First-principles data

[PBEsol+D3(BJ)] AuAg₃In₂ (space group P6̄m2), +3.6% (0001) biaxial strain: density of states within about 0.2 eV of the Fermi level = 0.230 states/eV per atom
[WC+SOC] Na (space group Im3̄m): density of states within about 0.2 eV of the Fermi level = 0.459 states/eV per atom, mean Fermi velocity = 10.62 10⁵ m/s